Calculated properties

With rev-vdW-DF2, we obtain for the band of the symmetric C-H stretch of CH2 bonded to C and Si (mixed with the symmetric C-H stretch of CH2 bonded to two C; one mode per cell) at the reacting site after the step Si-H* + Si(nPr)Cl3 → Si-Si(nPr)Cl2* + HCl on Si(100)-(2×1), with one H on each dimer atom (1.2 nm² cell) (remark: the product may have lower forms) an average length of the bonds undergoing the stretching vibration of 1.107 Å.
With DFT-PBEsol, we obtain for the band of the O-H stretch of hydrogen-bonded OH bonded to Si (one mode per cell) at the reacting site after the step Hf-O-H* + SiH3(NiPr2) → Hf-O-SiH3* + HNiPr2 (earlier: HfCl4 binds at O-H and loses Cl as HCl, then H2O replaces the grafted group's Cl with OH, releasing HCl (three times)) on α-cristobalite SiO$_{2}$(101) surface with 4.9 single silanol groups per nm² (1.6 nm² cell) (remark: the product may have lower forms) an average length of the bonds undergoing the stretching vibration of 1.001 Å.
Calculations on the band of the symmetric N-H stretch of weakly hydrogen-bonded NH2 bonded to Si (the higher in wavenumber of 2 such; 3 modes per cell) at the reacting site after the step N-H* + MoCl5 → N-MoCl4* + HCl on β-Si$_{3}$N$_{4}$(0001) covered with NH$_{2}$ (6.0 nm⁻²) and NH (6.0 nm⁻²) (1.5 nm² cell) with rev-vdW-DF2 (remark: the product may have lower forms) yield an average length of the bonds undergoing the stretching vibration of 1.021 Å.